{"formula": "CsNaS", "sg": "P4/nmm", "case": "0.5 GPa", "xc": "HSE06@PBE", "calculated minimum direct band gap [eV]": 3.842}
{"formula": "YSi2 (yttrium disilicide)", "sg": "R-3m", "xc": "DFT-r2SCAN", "remark": "doubtful", "Drude plasma frequency for light polarized in the basal plane [eV]": 4.890}
{"formula": "MgZn2SeTe2", "sg": "I-4m2", "xc": "DFT-PBEsol", "conduction-band effective mass [mₑ]": 0.12}
{"formula": "zinc-blende boron arsenide", "xc": "PBEsol on HSE06 bands + spin-orbit coupling", "300 K electron mobility averaged over x, y and z [cm2/V·s]": 1334, "mean mobility of electrons parallel to the strained plane at T = 300 K [cm2/V·s]": 1334, "out-of-plane electron mobility at 300 K under in-plane strain [cm2/V·s]": 1334, "Tr(μh)/3 at T = 300 K [cm2/V·s]": 2143, "hole mobility at 300 K averaged over directions in the strained plane [cm2/V·s]": 2143, "component of the hole mobility tensor normal to the strained plane at 300 K [cm2/V·s]": 2143}
{"formula": "ordered Sc0.5Ga0.5N", "sg": "R-3m", "xc": "DFT-PBE", "V/N [Å3/atom]": 11}
{"formula": "TaVCN", "sg": "P-6m2", "xc": "WC", "calculated band gap Eg [eV]": 0.0}
{"formula": "LuAuSn", "sg": "F-43m", "case": "using the ScAuSn cell parameters", "xc": "DFT-PBEsol", "remark": "doubtful: the gap is so narrow that the bands may be crossed or inverted", "calculated band gap Eg [eV]": 0.0}
{"formula": "ordered TaAs0.5P0.5", "sg": "P-6m2", "xc": "PET-MAD-S 1.6 (machine-learned potential)", "lowest zone-centre optic mode frequency (negative when imaginary) [cm^-1]": 142.2}